DFT results

According to PBEsol, Si: silicon with 1 B and 1 P added, and 4 Si removed, structure d7d55f has an energy referenced to the starting point of -0.57 eV.